Simulation summary

In3BNP3 [Cm] was studied in DFT-r2SCAN, where its directionally averaged hole effective mass (harmonic mean) equals 0.268 m₀, its VRH shear modulus G equals 50.30 GPa, its Hill-averaged Young's modulus equals 128.4 GPa, its ν_VRH equals 0.276, its longitudinal sound speed in the polycrystalline material equals 5.648 km/s and its polycrystalline transverse sound velocity equals 3.140 km/s.

Sc2KRbAs2O [I4mm] was studied in HSE12s, where its calculated band-gap energy equals 0.73 eV.